First-principles data

r2SCAN with HSE06 band edges run on Al7GaN8 (#8), aluminum vacancy (V(Al)), Wyckoff site 4b, x = 0.33, y = 0.25, z = 0.17 (remark: further charges may be stable) finished: number of unpaired spins in charge state -2 = 1, number of unpaired spins in charge state -3 = 0.00
r2SCAN+U run on Co0.75Mg0.25CrO4 (#63), random substitutional alloy finished: volume per atom = 11.9 Å³ per atom